DFT results

HSE06+BSE predicts that B2GaInN4 in No. 38 has an index of refraction n at a wavelength of 589 nm accounting for electron-hole attraction of 2.514.
PET-OMat-S (machine-learned potential) gives Re4ScTi in No. 216 a bulk modulus B_0 of 234 GPa.
PET-OMAD-S (machine-learned potential) gives PdPt3Zn4 in No. 123 an E_f of -0.6 eV atom⁻¹.
BEEF-vdW predicts that Mo3PtTi4 in No. 47 has a DOS within ~0.2 eV of E_F of 1.082 states/eV per atom.
RPA@r2SCAN predicts that InGa2AlP4 in P3m1 has an E_f of -0.5 eV atom⁻¹.
DFT (LDA) gives SnGe2Se6 in C2/m a DOS within ~0.2 eV of E_F of 0.415 states/eV per atom.
SevenNet-0 (machine-learned potential) predicts that Au2HgGeTe4 in I-42m has an elastic constant C44 of 7.52 GPa, a Poisson's ratio (Voigt–Reuss–Hill average) of 0.430, a longitudinal wave speed c_L in a polycrystal of 2.675 km/s, a polycrystalline transverse sound velocity of 0.935 km/s and a θ_D from the mean sound velocity of 98.77 K.
PET-OMat-S (machine-learned potential) predicts that Mo2V in No. 164 has a volume of 15 Å³/atom.
PET-MAD-S 1.6 (machine-learned potential) gives Pb5SnTe6 in No. 12 (+2.25% (100) biaxial strain) a softest optical mode frequency at q = 0 (negative if unstable) of -31.34 cm⁻¹.
PET-MAD-S 1.6+D3(BJ) (machine-learned potential) gives Al2AsGaP2 in No. 156 a volume of 21 Å³/atom.
BEEF-vdW gives Br2CoF2Ni in No. 6 a net spin moment of 0.8 μB/atom.
MACE-MPA-0 (machine-learned potential) predicts that Al3As3BSb in No. 156 has a bulk modulus B_0 of 73 GPa.
HSEsol predicts that AuBaSi in No. 187 has a theoretical band gap E_g of 0.0 eV.
PET-OMAD-S (machine-learned potential) gives BeCdSSe in No. 25 a softest optical mode frequency at q = 0 (negative if unstable) of 82.68 cm⁻¹.
mBEEF predicts that CdMgS2 in No. 160 (-0.75% (0001) biaxial strain) has a strain energy of 1.176 meV/atom and an avg. in-plane stress (+ = tension) of -0.850 GPa.
PET-OMat-S (machine-learned potential) predicts that AlH2K in No. 63 has a G_VRH of 11.26 GPa, an aggregate Young's modulus Y (VRH) of 27.92 GPa, a Poisson's ratio (Voigt–Reuss–Hill average) of 0.239, a longitudinal wave speed c_L in a polycrystal of 4.796 km/s, a polycrystalline transverse sound velocity of 2.807 km/s and a θ_D from the mean sound velocity of 342.6 K.